Calculated properties

Crystal & System & Functional & Remark & Nuclear quadrupole coupling constant C_Q of ⁷¹Ga [MHz] \\
\hline
amorphous Ga-Zn-O with Ga:Zn = 5:1 & Ga atom (bonded to 4 O at 1.79 to 1.89 Å) (the higher in coupling of 2 such), pristine, quenched model 8 & LAK on r2SCAN geometries & such values missed their lab check; a learned potential made the glass & 13.7 \\